B3LYP-D4/C-PCM with 12 explicit outer waters run on aqueous [Ba(C2H3O2)(OH)(H2O)5], dodecahedral, singlet, ligand bound by 2 carboxyl O; ligand, in any protonation state: acetate finished: avg. d(Ba–O_carboxyl) = 2.843 Å, mean barium–oxygen distance for coordinated OH⁻ = 2.685 Å, mean Ba–O(water) bond distance = 2.872 Å, number of H-bonds donated by the solute to the outer waters = 9, number of hydrogen bonds accepted from outer-sphere water molecules = 6